PET-OMat-S (machine-learned potential) gives BaMoWO6 in P312 (remark: doubtful: the cell and its end members may not have kept one structure) an enthalpy of mixing ΔH_mix from the P-31m end members BaW2O6 and BaMo2O6 of -47.13 meV per atom.